Q: What does HSE06 give for a Si atom (bonded to 4 O at 1.60 to 1.62 Å; 5.6 Å into the amorphous SiO2 from the interface) (the lower in binding energy of 2 such) in a stack of SiO2/Si(001) interface (remark: one small model of the interface)?
A: The Si IAO charge (ground state) is 1.84 e.